Simulation summary

| formula | space group | method | remark | average volume per atom [Å^3/atom] |
|---|---|---|---|---|
| tetragonal CdIn8 | I4/mmm | r2SCAN | - | 25.8 |
| Ba3N | Cmme | MACE-MPA-0 (machine-learned potential) | doubtful: it relaxed to a cell whose proportions differ from the given one's by over 8% | 45.0 |